[transition-state theory on optB88-vdW//r2SCAN+rVV10 (no better than guessing on published processes)] uncovered Cu(111) vs. NH2/NH-terminated amorphous Si3N4 (4.3 and 4.3 per nm² respectively), initial uptake of tetrakis(tert-butoxo)hafnium after the inhibitor aniline (100 Pa; a layer with a one-molecule gap in each cell wherever it stays), precursor at 10 Pa (remark: r2SCAN+rVV10 missed its lab check on sticking probabilities; first steps on ideal surfaces, not a film's selectivity; one patch of a glass that a learned potential made; the slab has a lower form; this approach missed its lab check on selectivity; uptake on Cu(111) is rough): log10 of the uptake rate on Cu(111) over that on Si3N4 (150 °C) = -0.5